DFT results

When LiCaCuSn2Te4 (space group R3m, rhombohedral) is calculated with DFT-HSE06, the calculated smallest direct gap is 1.20 eV, the calculated fundamental gap including spin–orbit effects is 1.05 eV, the theoretical density is 5.51 g/cm^3 and the E_hull (compound itself excluded from the hull) is 55 meV atom⁻¹.
When AlSiSe3 (space group P-31m, trigonal) is calculated with DFT-HSE06, the calculated smallest direct gap is 2.98 eV.
We ran r2SCAN+U on La2FeMoO6 (space group P2_1/c, monoclinic) and found that its calculated smallest direct gap is 1.41 eV and its calculated fundamental gap including spin–orbit effects is 1.39 eV. Experiment gives LaFe0.5Mo0.5O3 (alloy, orthorhombic perovskite, Pbnm, Pnma) an optical gap of 2.03 eV (ceramic, 298 K, direct allowed transition, diffuse reflectance). Experiment gives LaFe0.5Mo0.5O3 (alloy, perovskite) an optical gap of 2.03 eV (ceramic, 298 K, direct allowed transition, diffuse reflectance).
When orthorhombic CaHfO3 (space group Pnma, orthorhombic) is calculated with DFT-HSE06, the calculated smallest direct gap is 6.15 eV, the calculated fundamental gap including spin–orbit effects is 6.09 eV, the theoretical density is 6.96 g/cm^3 and the E_hull (compound itself excluded from the hull) is -34 meV atom⁻¹.
We ran DFT-HSE06 on CsTaWO6 (space group Ima2) and found that its calculated smallest direct gap is 4.80 eV and its calculated fundamental gap including spin–orbit effects is 4.46 eV. Measurements on CsTaWO6 (defect pyrochlore, Fd-3m) find an optical gap of 3.8 eV (powder, undoped).
We ran DFT-HSE06 on ZnMn2WN4 (space group I-42m, tetragonal) and found that its calculated smallest direct gap is 2.71 eV, its theoretical density is 6.79 g/cm^3 and its E_hull (compound itself excluded from the hull) is -53 meV atom⁻¹.
When (SF3)(BF4) (space group P31c, trigonal) is calculated with DFT-HSE06, the calculated smallest direct gap is 8.01 eV.
We ran DFT-r2SCAN on ZrWRe2N6 (space group C222_1, orthorhombic) (NSP calculation) and found that its calculated smallest direct gap is 0.17 eV.
We ran DFT-HSE06 on BiP2O6 (space group Ccce, orthorhombic) and found that its calculated smallest direct gap is 4.13 eV.
We ran DFT-HSE06 on ordered Hg0.5Zn0.5Se (space group Pna2_1, orthorhombic) and found that its calculated smallest direct gap is 1.01 eV, its theoretical density is 6.75 g/cm^3 and its E_hull (compound itself excluded from the hull) is 10 meV atom⁻¹.
We ran DFT-HSE06 on Al2SeO6 (space group P4_2/mnm, tetragonal) and found that its calculated smallest direct gap is 3.49 eV and its calculated fundamental gap including spin–orbit effects is 3.50 eV.
When CoIrSb6 (space group Pccm) is calculated with DFT-HSE06, the calculated smallest direct gap is 0.55 eV and the calculated fundamental gap including spin–orbit effects is 0.54 eV.